DFT results

Task: estimate the LDA result for tolbachite (CuCl2) [No. 12].
Answer: net magnetization 0.03 μB/atom

Q: What does PBE give for the (100) surface plane of CaCo2P2 [No. 139] (d_slab = 7.7 Å)?
A: The net magnetization is 0.00 μB/atom.